Computed values

| Formula | Space group | Theory | Result |
|---|---|---|---|
| NiRh3B3 | R-3 | r²SCAN | field gradient Vzz (Ni) -3.08 ×10²¹ V/m²; field gradient's asymmetry (Ni) 0.00; quadrupole coupling size (Ni) 12.0 MHz; highest NQR line (Ni) 6.02 MHz; field gradient Vzz (Rh) -2.98 ×10²¹ V/m²; field gradient's asymmetry (Rh) 0.97 |
| Sr3RhSb3 | C2/m | r²SCAN+rVV10 | nearest neighbours (Rh–Sb) 2.59 Å; nearest neighbours (Sb–Sb) 2.86 Å; nearest neighbours (Sr–Sb) 3.25 Å |
| C24H20N2O10Pb2 | P-1 | r²SCAN+rVV10 | mean electron effective mass 2.30 m_e |
| Ba2Pd5Ga4 | Fmmm | r²SCAN | quadrupole coupling size (Ga) 33.3 MHz; highest NQR line (Ga) 16.9 MHz |
| CsK2TcO4 | I-42m | HSE | calculated least direct gap 2.61 eV |
| Y2PtN2 | I4/mmm | r²SCAN | mean Bader charge (Y) 1.96 e; mean Bader charge (Pt) -0.50 e; mean Bader charge (N) -1.71 e |
| C28H34N4O2 | P-1 | r²SCAN+rVV10 | volume 8.2 Å³/atom |
| LaC2IO6 | C2/c | r²SCAN+SOC | valence spin splitting 0.00 meV; valence spin splitting coefficient α 0.00 eV Å; conduction spin splitting 0.00 meV; conduction spin splitting coefficient α 0.00 eV Å |
| C4H12N2O13Sr2 | P-1 | r²SCAN+rVV10 | energy above hull 336 meV/atom; cohesive energy 4.42 eV/atom; density 2.26 g/cm³ |
| Zr2Co3Al | P63/mmc | r²SCAN | absorption of a small sphere in water (400 to 700 nm) 13 μm²/μm³; absorption of a small sphere in water (700 to 1350 nm) 3.6 μm²/μm³ |
| Pb6LaO7Cl | C2/m | r²SCAN+rVV10 | shear modulus 14.0 GPa; Young's modulus 36.4 GPa; Poisson ratio 0.30; density 8.27 g/cm³; hydrostatic bulk modulus 27.1 GPa; universal anisotropy index 1.2 |
| AgAlSnS4 | Imma | r²SCAN | bulk over shear modulus 2.61; longitudinal sound speed 5.21 km/s; transverse sound speed 2.62 km/s; mean sound speed 2.94 km/s; Debye temperature 319 K; minimum lattice thermal conductivity 0.77 W/(m K) |
| RhPt6In | C2/m | r²SCAN | calculated band gap 0.00 eV |
| xenotime-type ScAsO4 | - | r²SCAN shifted to the HSE06 gap | refractive index at long wavelengths 1.89; electronic permittivity 3.57; refractive index at 589 nm 1.92; birefringence at long wavelengths 0.118; birefringence at 589 nm 0.124; Abbe number 46 |
| Y3IrAu2In3 | P-62m | r²SCAN | mean Bader charge (Y) 1.74 e; mean Bader charge (Ir) -1.71 e; mean Bader charge (Au) -1.80 e; mean Bader charge (In) 0.03 e |
| MgMn5Cl12 | C2/m | r²SCAN+U+rVV10 shifted to the HSE06 gap | onset of direct absorption at 1 per μm 5.52 eV; calculated onset above band gap 0.89 eV; onset of direct absorption at 10 per μm 6.52 eV; direct absorption at 589 nm 0.00 per μm; efficiency of an ideal solar cell 0.5 μm thick by direct absorption 0.0 % |